Computed values

Calculations on N on C's site in Be2C (space group Fm-3m) (in the growth that favours it most) with r2SCAN with HSE06 band edges yield a formation energy with Fermi level in mid gap of 1.15 eV.
With HSE, we obtain for a vacancy of Hf next to interstitial Li in monoclinic HfO2 (space group P21/c) (remark: the host may rearrange around v_Hf(-2)) a binding energy (positive if they attract) (v_Hf(-2) + Li_i(+1) → v_Hf–Li_i(-1)) of 3.18 eV.
Calculations on CaIn (110) (space group I4/mmm, No. 139) (outermost layer In, subsurface 2 Ca and, on the other side, outermost layer Ca2In2, subsurface In) with r²SCAN yield a mean surface energy of 0.71 J/m² and a mean tensile surface stress averaged over directions of 1.1 N/m.
With r²SCAN, we obtain for Zn4O3S (001) (space group I-42m, No. 121) (outermost layer a half layer of Zn, subsurface 2 O and, on the other side, outermost layer a half layer of Zn, subsurface OS) a mean surface energy of 1.27 J/m² and a mean tensile surface stress averaged over directions of -0.5 N/m.
With r²SCAN, we obtain for Sr3Ru(CN)3 (10-10) (space group P63/m, No. 176) (outermost layer N, subsurface Sr) a tensile surface stress averaged over directions of -0.1 N/m.
With r²SCAN, we obtain for the (100) facet of anhydrite (calcium sulphate) (space group Cmcm, No. 63) (outermost layer O, subsurface CaSO2, from the bulk band edges) an electron affinity of 1.06 eV.
With r²SCAN, we obtain for Sr3Ir4Sn4 (100) (space group I-43m, No. 217) (outermost layer a half layer of Sr, subsurface 2 Ir) a work function of 2.47 eV.
Calculations on LaCo2Ge2 (103) (space group I4/mmm, No. 139) (outermost layer Co, subsurface Ge) with r²SCAN yield a moment within spheres of topmost atoms (Co) of 1.71 μB.
Calculations on double perovskite barium dysprosium niobate (111) (outermost layer a half layer of Dy, subsurface BaO3) with r²SCAN (remark: 4f levels left out) yield an empty surface states below conduction bottom of 1.48 eV and a tensile surface stress averaged over directions of 0.4 N/m.
Calculations on RbCuUS3 (100) (space group Cmcm, No. 63) (outermost layer RbCuUS3, subsurface RbCuUS3) with r²SCAN yield a surface energy of 0.70 J/m2.
Calculations on the (10-10) surface of CeMgTl (space group P-62m) (ending in Ce over Tl) with r²SCAN yield an outer atoms move out from slab middle (Ce) of -0.16 Å.
Calculations on L10 MgIn (100) (outermost layer a half layer of In, subsurface Mg) with r²SCAN yield an outer atoms move out from slab middle (In) of -0.14 Å.
With r2SCAN with HSE06 band edges, we obtain for a vanadium vacancy defect (Va_V) in Ca2VO4Cl (space group Pbcm, No. 57) (remark: further charges may be stable) a transition level above valence band (-1/-2) of 3.27 eV, a transition level below conduction band (-1/-2) of 1.66 eV, a transition level above valence band (-2/-3) of 3.75 eV, a transition level below conduction band (-2/-3) of 1.18 eV, a transition level above valence band (-4/-5) of 4.74 eV and a transition level below conduction band (-4/-5) of 0.19 eV.
Calculations on carbon on the arsenic site (CAs) in Ba3As14 (space group P21/c, No. 14) (at (0.29, 0.5, 0.19), Wyckoff 4e, for the growth condition that minimizes the defect's E_f) with r2SCAN+rVV10 with HSE06 band edges (remark: further charges may be stable) yield a formation energy with Fermi level in mid gap of 2.70 eV.
Calculations on niobium on the titanium site (NbTi) in Ruddlesden–Popper Sr3Ti2O7 with DD-RSH-CAM yield a transition level above valence band (+1/0) of 4.18 eV and a transition level below conduction band (+1/0) of 0.48 eV.
With r²SCAN, we obtain for Li on Be's site next to a vacancy of O in wurtzite BeO (space group P63mc) (remark: Li_Be–v_O(-3) is lower with its parts further apart; some electrons of Li_Be–v_O(-4) may be the host's own; Li_Be–v_O(-4) has rearranged away from the named sites; Li_Be–v_O(-4) may not be converged) a transition level above valence band (-3/-4) of 8.41 eV.
With r2SCAN with HSE06 band edges, we obtain for chromium on the gallium site (CrGa) in La2GaN3 (space group C2/c, No. 15) (remark: further charges may be stable) a zero phonon line (hole capture at charge +2) of 1.41 eV, a relaxation energy (hole capture at charge +2) of 0.51 eV, a mean phonon energy (hole capture at charge +2) of 75 meV, a lower bound on the Huang Rhys factor (hole capture at charge +2) of 6.8, a classical barrier to nonradiative capture (hole capture at charge +2) of 0.41 eV and an emission peak if radiative (hole capture at charge +2) of 0.91 eV.
Calculations on TiSb3S8 (space group R-3m, No. 166) with r2SCAN+rVV10 yield a theoretical band gap with spin-orbit coupling of 0.00 eV.
Calculations on YbSn3 (100) (space group Pm-3m, No. 221) (outermost layer 2 Sn, subsurface YbSn and, on the other side, outermost layer YbSn, subsurface 2 Sn) with r²SCAN yield a mean surface energy of 0.65 J/m² and a mean tensile surface stress averaged over directions of 1.0 N/m.
Calculations on the (100) surface of Nb6Ni16Si7 (space group Fm-3m) (ending in half a plane of Si over Nb) with r²SCAN yield a surface energy of 2.84 J/m2.
Calculations on zircon-type yttrium arsenate (101) (outermost layer Y, subsurface 2 O, from the bulk band edges) with HSE yield an electron affinity of 0.76 eV.
With r²SCAN, we obtain for the arsenic–phosphorus complex (AsSi–PSi) in zinc-blende SiGe (compositionally ordered alloy) (remark: As_Si–P_Si(+1) can rearrange into a lower defect; As_Si–P_Si can rearrange into a lower defect) a transition level above valence band (+2/+1) of 0.61 eV.
Calculations on Sm on Cu's site in sulvanite-type Cu3VTe4 (space group P-43m) with r2SCAN+rVV10 with HSE06 band edges yield a zero phonon line (hole capture at charge 0) of 0.58 eV, a relaxation energy (hole capture at charge 0) of 0.12 eV, an emission peak if radiative (hole capture at charge 0) of 0.46 eV and an emission width at 300 K (hole capture at charge 0) of 0.19 eV.
Calculations on the (100) facet of HZO (HfZrO4) (space group I41md, No. 109) (outermost layer O, subsurface HfZrO2, from the bulk band edges) with HSE yield an ionization potential of 8.42 eV.
With r2SCAN+rVV10 with HSE06 band edges, we obtain for Al on Zn's site in Cd2ZnTe2Se (space group Cmc21) (in the growth that favours it most) a formation energy with Fermi level at valence band top (charge +1) of -0.99 eV and a formation energy with Fermi level at valence band top (charge 0) of 0.75 eV.
Calculations on P vacancy in NdPS (space group Pnma) (in the growth that favours it most) with r2SCAN with HSE06 band edges yield a formation energy with Fermi level at valence band top (charge +3) of 1.60 eV, a formation energy with Fermi level at valence band top (charge +2) of 1.07 eV, a formation energy with Fermi level at valence band top (charge +1) of 1.19 eV, a formation energy with Fermi level at valence band top (charge 0) of 1.32 eV and a formation energy with Fermi level at valence band top (charge -1) of 1.71 eV.
Calculations on the hydrogen interstitial (H_i) in CdBeSe2 (space group Pna21, No. 33) (growth conditions giving the lowest defect formation energy) with r2SCAN with HSE06 band edges yield a formation energy with Fermi level at valence band top (charge +1) of 0.68 eV and a formation energy with Fermi level at valence band top (charge -1) of 3.96 eV.
With r²SCAN, we obtain for LaRh5Si2 (100) (space group Immm, No. 71) (outermost layer LaRh5Si2, subsurface LaRh5Si2) a tensile surface stress averaged over directions of 1.8 N/m.
With r²SCAN, we obtain for the (100) surface of La2W2Si2C (space group C2/m) (ending in half a plane of C over La) a tensile surface stress averaged over directions of 0.8 N/m.
Calculations on F vacancy in BaSbO2F (space group Cmcm) with r2SCAN with HSE06 band edges (remark: further charges may be stable) yield an emission width at 300 K (hole capture at charge 0) of 0.48 eV.
Calculations on Ba4Mo3O10 (101) (space group I4/mmm, No. 139) (outermost layer O, subsurface Ba, O, Ba and O and, on the other side, outermost layer Ba, subsurface O, Ba and O) with r²SCAN yield a mean surface energy of 1.22 J/m² and a mean tensile surface stress averaged over directions of 1.6 N/m.
Calculations on a disordered solid solution of HgZnTe (Hg fraction 0.371) (space group F-43m, No. 216) with r2SCAN+rVV10 yield a formation energy of -0.39 eV/atom.